Computed values

Compound & Space group & Method & Result \\
\hline
MgMn2F6 & R-3 & SCAN+rVV10 & largest on-site spin moment 4.608 Bohr magnetons \\
Rh3Pt5 & I4/mmm & PET-OMAD-S (machine-learned potential) & c44 125.8 GPa; Hill-averaged Poisson ratio 0.326 \\